{"formula": "gas-phase addition MoO2(acac)2 + HCl → MoO(acac)2(OH)Cl", "case": "acac: acetylacetonate", "xc": "transition-state theory with Eckart tunneling on PBE0-D3(BJ)//ωB97X-D3(BJ)", "remark": "not checked against measurements; part of the path wasn't followed, so the barrier may be higher; may be far slower at low pressure", "log10 of the high-pressure-limit rate constant (cm³ molecule⁻¹ s⁻¹) at 100 °C": -23.8, "log10 of the high-pressure-limit rate constant (cm³ molecule⁻¹ s⁻¹) at 200 °C": -21.8, "log10 of the high-pressure-limit rate constant (cm³ molecule⁻¹ s⁻¹) at 300 °C": -20.5, "log10 of the high-pressure-limit rate constant (cm³ molecule⁻¹ s⁻¹) at 400 °C": -19.5}
{"formula": "the gas-phase reaction MoOF4 + Si(OH)(CH3)(OSiH3)2 → MoO(OSi(CH3)(OSiH3)2)F3 + HF", "case": "second reactant: a molecular model of a silanol beside a methyl; surface modeled: a low-k organosilicate", "xc": "transition-state theory with Eckart tunneling on PBE0-D3(BJ)//ωB97X-D3(BJ) (ωB97X-V for some structures)", "remark": "not checked against measurements", "log10 of the high-pressure-limit rate constant (cm³ molecule⁻¹ s⁻¹) at 100 °C": -16.2, "log10 of the high-pressure-limit rate constant (cm³ molecule⁻¹ s⁻¹) at 200 °C": -16.2, "log10 of the high-pressure-limit rate constant (cm³ molecule⁻¹ s⁻¹) at 300 °C": -16.2, "log10 of the high-pressure-limit rate constant (cm³ molecule⁻¹ s⁻¹) at 400 °C": -16.1}
{"formula": "protolysis reaction TiF4(g) + (CH3)2NNH2(g) → Ti(CH3N(CH3)NH)F3(g) + HF(g)", "xc": "transition-state theory with Eckart tunneling on PBE0-D3(BJ)//ωB97X-D3(BJ)", "remark": "the same calculation in ωB97M-V missed its lab check on rates", "log10 of the high-pressure-limit rate constant (cm³ molecule⁻¹ s⁻¹) at 100 °C": -18.2, "log10 of the high-pressure-limit rate constant (cm³ molecule⁻¹ s⁻¹) at 200 °C": -17.5, "log10 of the high-pressure-limit rate constant (cm³ molecule⁻¹ s⁻¹) at 300 °C": -16.9, "log10 of the high-pressure-limit rate constant (cm³ molecule⁻¹ s⁻¹) at 400 °C": -16.5}
{"formula": "oxidative addition reaction [Ir(cod)(acac)] + H2 → [IrH2(cod)(acac)] in the gas phase", "case": "acac: acetylacetonate, cod: 1,5-cyclooctadiene", "xc": "transition-state theory with Eckart tunneling on PBE0-D3(BJ)//ωB97X-D3(BJ)", "remark": "the same calculation in ωB97M-V missed its lab check on rates; may be far slower at low pressure", "log10 of the high-pressure-limit rate constant (cm³ molecule⁻¹ s⁻¹) at 100 °C": -19.1, "log10 of the high-pressure-limit rate constant (cm³ molecule⁻¹ s⁻¹) at 200 °C": -17.6, "log10 of the high-pressure-limit rate constant (cm³ molecule⁻¹ s⁻¹) at 300 °C": -16.7, "log10 of the high-pressure-limit rate constant (cm³ molecule⁻¹ s⁻¹) at 400 °C": -16.0}
{"formula": "gas-phase formation of MoBr3Cl and SiH2BrCl from MoBr4 and SiH2Cl2 via ligand exchange", "xc": "transition-state theory with Eckart tunneling on r2SCAN-D4//ωB97X-D3(BJ)", "remark": "not checked against measurements", "log10 of the high-pressure-limit rate constant (cm³ molecule⁻¹ s⁻¹) at 100 °C": -26.3, "log10 of the high-pressure-limit rate constant (cm³ molecule⁻¹ s⁻¹) at 200 °C": -23.7, "log10 of the high-pressure-limit rate constant (cm³ molecule⁻¹ s⁻¹) at 300 °C": -22.1, "log10 of the high-pressure-limit rate constant (cm³ molecule⁻¹ s⁻¹) at 400 °C": -20.9}
{"formula": "the gas-phase addition WOCl4 + BCl3 → W(BCl2O)Cl5", "xc": "transition-state theory with Eckart tunneling on CCSD(T)//ωB97X-D3(BJ)", "remark": "not checked against measurements; may be far slower at low pressure; its basis overbinds saddles with such heavy atoms, so the barrier is probably too low", "log10 of the high-pressure-limit rate constant (cm³ molecule⁻¹ s⁻¹) at 100 °C": -21.9, "log10 of the high-pressure-limit rate constant (cm³ molecule⁻¹ s⁻¹) at 200 °C": -20.4, "log10 of the high-pressure-limit rate constant (cm³ molecule⁻¹ s⁻¹) at 300 °C": -19.5, "log10 of the high-pressure-limit rate constant (cm³ molecule⁻¹ s⁻¹) at 400 °C": -18.7}
{"formula": "gas-phase oxidative addition Ru(C2H5)Cp(CO) + CH4 → RuH(C2H5)(CH3)Cp(CO)", "xc": "transition-state theory with Eckart tunneling on r2SCAN-D4//ωB97X-D3(BJ)", "remark": "the same calculation in ωB97M-V missed its lab check on rates; a lower saddle may exist; may be far slower at low pressure", "log10 of the high-pressure-limit rate constant (cm³ molecule⁻¹ s⁻¹) at 100 °C": -22.1, "log10 of the high-pressure-limit rate constant (cm³ molecule⁻¹ s⁻¹) at 200 °C": -20.2, "log10 of the high-pressure-limit rate constant (cm³ molecule⁻¹ s⁻¹) at 300 °C": -18.9, "log10 of the high-pressure-limit rate constant (cm³ molecule⁻¹ s⁻¹) at 400 °C": -18.0}
{"formula": "the gas-phase abstraction RhCl(CO)2 + CH3 → Rh(CO)2 + CH3Cl", "xc": "transition-state theory with Eckart tunneling on r2SCAN-D4//ωB97X-D3(BJ)", "remark": "not checked against measurements; the pair may be trapped as a complex", "log10 of the high-pressure-limit rate constant (cm³ molecule⁻¹ s⁻¹) at 100 °C": -18.4, "log10 of the high-pressure-limit rate constant (cm³ molecule⁻¹ s⁻¹) at 200 °C": -16.9, "log10 of the high-pressure-limit rate constant (cm³ molecule⁻¹ s⁻¹) at 300 °C": -16.1, "log10 of the high-pressure-limit rate constant (cm³ molecule⁻¹ s⁻¹) at 400 °C": -15.7}
{"formula": "gas-phase protolysis Co(acac)2 + HCl → Co(acac)Cl + Hacac", "case": "Hacac: acetylacetone (enol), acac: acetylacetonate", "xc": "transition-state theory with Eckart tunneling on r2SCAN-D4//ωB97X-D3(BJ)", "remark": "the same calculation in ωB97M-V missed its lab check on rates", "log10 of the high-pressure-limit rate constant (cm³ molecule⁻¹ s⁻¹) at 100 °C": -13.0, "log10 of the high-pressure-limit rate constant (cm³ molecule⁻¹ s⁻¹) at 200 °C": -12.9, "log10 of the high-pressure-limit rate constant (cm³ molecule⁻¹ s⁻¹) at 300 °C": -12.8, "log10 of the high-pressure-limit rate constant (cm³ molecule⁻¹ s⁻¹) at 400 °C": -12.8}
{"formula": "the gas-phase reaction Si(CH3)3(NHSi(CH3)3) + Si(NH2)4 → Si(CH3)3(NH2) + Si(CH3)3(NHSi(NH2)3)", "case": "second reactant: a molecular model of an amino group; surface modeled: silicon nitride", "xc": "transition-state theory with Eckart tunneling on ωB97M-V//ωB97X-D3(BJ)", "remark": "not checked against measurements; part of the path wasn't followed, so the barrier may be higher", "log10 of the high-pressure-limit rate constant (cm³ molecule⁻¹ s⁻¹) at 100 °C": -34.5, "log10 of the high-pressure-limit rate constant (cm³ molecule⁻¹ s⁻¹) at 200 °C": -30.9, "log10 of the high-pressure-limit rate constant (cm³ molecule⁻¹ s⁻¹) at 300 °C": -28.5, "log10 of the high-pressure-limit rate constant (cm³ molecule⁻¹ s⁻¹) at 400 °C": -26.8}
{"formula": "gas-phase proton-transfer reaction IrF6 + HCl → IrClF5 + HF", "xc": "transition-state theory with Eckart tunneling on r2SCAN-D4//ωB97X-D3(BJ)", "remark": "the same calculation in ωB97M-V missed its lab check on rates; one step's saddle wasn't found in DFT; strong spin-orbit coupling is left out", "log10 of the high-pressure-limit rate constant (cm³ molecule⁻¹ s⁻¹) at 100 °C": -34.5, "log10 of the high-pressure-limit rate constant (cm³ molecule⁻¹ s⁻¹) at 200 °C": -29.6, "log10 of the high-pressure-limit rate constant (cm³ molecule⁻¹ s⁻¹) at 300 °C": -26.3, "log10 of the high-pressure-limit rate constant (cm³ molecule⁻¹ s⁻¹) at 400 °C": -24.0}
{"formula": "gas-phase ligand substitution of TaI5 with SiH3N(CH3)2, giving Ta(N(CH3)2)I4 and releasing SiH3I", "xc": "transition-state theory with Eckart tunneling on PBE0-D3(BJ)//ωB97X-D3(BJ)", "remark": "not checked against measurements", "log10 of the high-pressure-limit rate constant (cm³ molecule⁻¹ s⁻¹) at 100 °C": -21.6, "log10 of the high-pressure-limit rate constant (cm³ molecule⁻¹ s⁻¹) at 200 °C": -20.6, "log10 of the high-pressure-limit rate constant (cm³ molecule⁻¹ s⁻¹) at 300 °C": -19.9, "log10 of the high-pressure-limit rate constant (cm³ molecule⁻¹ s⁻¹) at 400 °C": -19.3}
{"formula": "gas-phase abstraction SiH(N(CH3)2)3 + H → Si(N(CH3)2)3 + H2", "xc": "transition-state theory with Eckart tunneling on ωB97M-V//ωB97X-D3(BJ)", "remark": "part of the path wasn't followed, so the barrier may be higher", "log10 of the high-pressure-limit rate constant (cm³ molecule⁻¹ s⁻¹) at 100 °C": -11.7, "log10 of the high-pressure-limit rate constant (cm³ molecule⁻¹ s⁻¹) at 200 °C": -11.3, "log10 of the high-pressure-limit rate constant (cm³ molecule⁻¹ s⁻¹) at 300 °C": -11.0, "log10 of the high-pressure-limit rate constant (cm³ molecule⁻¹ s⁻¹) at 400 °C": -10.8}
{"formula": "the gas-phase reaction Hf(MeCp)2(CH3)2 + SiH3OH → Hf(OSiH3)(MeCp)2(CH3) + CH4", "case": "second reactant: a molecular model of a lone silanol, in its smallest model; surface modeled: silica", "xc": "transition-state theory with Eckart tunneling on ωB97M-V//ωB97X-D3(BJ)", "remark": "not checked against measurements", "log10 of the high-pressure-limit rate constant (cm³ molecule⁻¹ s⁻¹) at 100 °C": -18.0, "log10 of the high-pressure-limit rate constant (cm³ molecule⁻¹ s⁻¹) at 200 °C": -17.6, "log10 of the high-pressure-limit rate constant (cm³ molecule⁻¹ s⁻¹) at 300 °C": -17.4, "log10 of the high-pressure-limit rate constant (cm³ molecule⁻¹ s⁻¹) at 400 °C": -17.2}
{"formula": "the gas-phase reaction Mo(MeCp)(CO)2(NO) + Si(OH)4 → Mo(OSi(OH)3)(CO)2(NO) + MeCpH", "case": "second reactant: a molecular model of a silanol, in a model with no Si-H; surface modeled: silica; MeCpH: 1-methylcyclopentadiene", "xc": "transition-state theory with Eckart tunneling on r2SCAN-D4//ωB97X-D3(BJ)", "remark": "not checked against measurements; another of the model's groups binds in the highest saddle, which may lie too low; part of the path wasn't followed, so the barrier may be higher", "log10 of the high-pressure-limit rate constant (cm³ molecule⁻¹ s⁻¹) at 100 °C": -28.3, "log10 of the high-pressure-limit rate constant (cm³ molecule⁻¹ s⁻¹) at 200 °C": -25.8, "log10 of the high-pressure-limit rate constant (cm³ molecule⁻¹ s⁻¹) at 300 °C": -24.2, "log10 of the high-pressure-limit rate constant (cm³ molecule⁻¹ s⁻¹) at 400 °C": -23.0}
{"formula": "gas-phase oxidative addition MoCp2 + CH3OH → MoH(CH3O)Cp2", "xc": "transition-state theory with Eckart tunneling on PW6B95-D3(BJ)//ωB97X-D3(BJ)", "remark": "the same calculation in ωB97M-V missed its lab check on rates; needs a change of spin, so may be far slower; may be far slower at low pressure", "log10 of the high-pressure-limit rate constant (cm³ molecule⁻¹ s⁻¹) for the singlet pathway at 100 °C": -21.3, "log10 of the high-pressure-limit rate constant (cm³ molecule⁻¹ s⁻¹) for the singlet pathway at 200 °C": -20.1, "log10 of the high-pressure-limit rate constant (cm³ molecule⁻¹ s⁻¹) for the singlet pathway at 300 °C": -19.2, "log10 of the high-pressure-limit rate constant (cm³ molecule⁻¹ s⁻¹) for the singlet pathway at 400 °C": -18.5}
{"formula": "gas-phase protolysis Rh(Me-amd)(CO)2 + CH3OH → Rh(CH3O)(CO)2 + HMe-amd", "case": "HMe-amd: N,N'-dimethylacetamidine, Me-amd: N,N'-dimethylacetamidinate", "xc": "transition-state theory with Eckart tunneling on ωB97M-V//ωB97X-D3(BJ)", "remark": "this method missed its lab check on rates; in ωB97M-V at 300 °C it's limited by the products' separation, so only an upper bound", "log10 of the high-pressure-limit rate constant (cm³ molecule⁻¹ s⁻¹) at 100 °C": -25.2, "log10 of the high-pressure-limit rate constant (cm³ molecule⁻¹ s⁻¹) at 200 °C": -21.4, "log10 of the high-pressure-limit rate constant (cm³ molecule⁻¹ s⁻¹) at 300 °C": -18.9, "log10 of the high-pressure-limit rate constant (cm³ molecule⁻¹ s⁻¹) at 400 °C": -17.2}
{"formula": "gas-phase ligand exchange Pt(CH3)2(cod) + SiH2Cl2 → Pt(CH3)(cod)Cl + SiH2ClCH3", "case": "cod: 1,5-cyclooctadiene", "xc": "transition-state theory with Eckart tunneling on PW6B95-D3(BJ)//ωB97X-D3(BJ)", "remark": "not checked against measurements; part of the path wasn't followed, so the barrier may be higher", "log10 of the high-pressure-limit rate constant (cm³ molecule⁻¹ s⁻¹) at 100 °C": -31.1, "log10 of the high-pressure-limit rate constant (cm³ molecule⁻¹ s⁻¹) at 200 °C": -28.0, "log10 of the high-pressure-limit rate constant (cm³ molecule⁻¹ s⁻¹) at 300 °C": -25.9, "log10 of the high-pressure-limit rate constant (cm³ molecule⁻¹ s⁻¹) at 400 °C": -24.4}
{"formula": "the gas-phase abstraction InCl3 + H → InCl2 + HCl", "xc": "transition-state theory with Eckart tunneling on PBE0-D3(BJ)//ωB97X-D3(BJ)", "remark": "overstated, as the saddle lies below the reactants", "log10 of the high-pressure-limit rate constant (cm³ molecule⁻¹ s⁻¹) at 100 °C": -9.7, "log10 of the high-pressure-limit rate constant (cm³ molecule⁻¹ s⁻¹) at 200 °C": -9.8, "log10 of the high-pressure-limit rate constant (cm³ molecule⁻¹ s⁻¹) at 300 °C": -9.9, "log10 of the high-pressure-limit rate constant (cm³ molecule⁻¹ s⁻¹) at 400 °C": -9.9}
{"formula": "gas-phase formation of WHF5 and AlH2F from WF6 and AlH3 via ligand exchange", "xc": "transition-state theory with Eckart tunneling on ωB97M-V//ωB97X-D3(BJ)", "remark": "not checked against measurements; overstated, as the saddle lies below the reactants; the pair may be trapped as a complex", "log10 of the high-pressure-limit rate constant (cm³ molecule⁻¹ s⁻¹) at 100 °C": -13.2, "log10 of the high-pressure-limit rate constant (cm³ molecule⁻¹ s⁻¹) at 200 °C": -13.0, "log10 of the high-pressure-limit rate constant (cm³ molecule⁻¹ s⁻¹) at 300 °C": -12.8, "log10 of the high-pressure-limit rate constant (cm³ molecule⁻¹ s⁻¹) at 400 °C": -12.7}
{"formula": "the gas-phase insertion MoOCl3 + SiH2 → MoO(SiH2Cl)Cl2", "xc": "transition-state theory with Eckart tunneling on PBE0-D3(BJ)//ωB97X-D3(BJ)", "remark": "the same calculation in ωB97M-V missed its lab check on rates; in ωB97M-V at 300 °C it's limited by collisions, so only an upper bound; overstated, as the saddle lies below the reactants; may be far slower at low pressure", "log10 of the high-pressure-limit rate constant (cm³ molecule⁻¹ s⁻¹) at 100 °C": -9.4, "log10 of the high-pressure-limit rate constant (cm³ molecule⁻¹ s⁻¹) at 200 °C": -9.3, "log10 of the high-pressure-limit rate constant (cm³ molecule⁻¹ s⁻¹) at 300 °C": -9.3, "log10 of the high-pressure-limit rate constant (cm³ molecule⁻¹ s⁻¹) at 400 °C": -9.2}
{"formula": "gas-phase reaction Al(CH3)3 + HOSiH2OSiH2OH → Al(OSiH2OSiH2OH)(CH3)2 + CH4", "case": "path: proton relay through the neighboring OH; second reactant: a molecular model of a pair of neighbouring silanols; surface modeled: silica", "xc": "transition-state theory with Eckart tunneling on CCSD(T)//ωB97X-D3(BJ)", "remark": "not checked against measurements; the direct proton transfer may be lower; overstated, as the saddle lies below the reactants", "log10 of the high-pressure-limit rate constant (cm³ molecule⁻¹ s⁻¹) at 100 °C": -12.4, "log10 of the high-pressure-limit rate constant (cm³ molecule⁻¹ s⁻¹) at 200 °C": -13.1, "log10 of the high-pressure-limit rate constant (cm³ molecule⁻¹ s⁻¹) at 300 °C": -13.5, "log10 of the high-pressure-limit rate constant (cm³ molecule⁻¹ s⁻¹) at 400 °C": -13.7}
{"formula": "gas-phase proton-transfer reaction TiBr4 + H2O2 → Ti(OOH)Br3 + HBr", "xc": "transition-state theory with Eckart tunneling on ωB97M-V//ωB97X-D3(BJ)", "remark": "this method missed its lab check on rates", "log10 of the high-pressure-limit rate constant (cm³ molecule⁻¹ s⁻¹) at 100 °C": -17.4, "log10 of the high-pressure-limit rate constant (cm³ molecule⁻¹ s⁻¹) at 200 °C": -16.8, "log10 of the high-pressure-limit rate constant (cm³ molecule⁻¹ s⁻¹) at 300 °C": -16.3, "log10 of the high-pressure-limit rate constant (cm³ molecule⁻¹ s⁻¹) at 400 °C": -15.9}
{"formula": "addition MoO2Br2(g) + HCHO(g) → Mo(HCOO)(OH)Br2(g)", "xc": "transition-state theory with Eckart tunneling on PBE0-D3(BJ)//ωB97X-D3(BJ)", "remark": "not checked against measurements; needs a change of spin, so may be far slower; may be far slower at low pressure", "log10 of the high-pressure-limit rate constant (cm³ molecule⁻¹ s⁻¹) for the singlet pathway at 100 °C": -40.1, "log10 of the high-pressure-limit rate constant (cm³ molecule⁻¹ s⁻¹) for the singlet pathway at 200 °C": -35.3, "log10 of the high-pressure-limit rate constant (cm³ molecule⁻¹ s⁻¹) for the singlet pathway at 300 °C": -31.9, "log10 of the high-pressure-limit rate constant (cm³ molecule⁻¹ s⁻¹) for the singlet pathway at 400 °C": -29.5}